crystal, symmetry, method, maximum sphere-projected spin moment [μ_B], stabilization energy of the best altermagnetic state over the best competing magnetic state [meV per magnetic atom]
EuSe4Y2, "Pnma, orthorhombic", r2SCAN+rVV10, 6.87, -0.3